Computed values

SnSiC2 in P6_3mc, biaxial ε∥ = -1.6%, (0001) plane | PBE+D3(BJ) | calculated VBM–CBM gap: 0.9 eV